Calculated properties

DFT-PBEsol predicts that SrGa2 (space group P6/mmm) (on the lattice of CaGa2) has a calculated band-gap energy of 0.00 eV.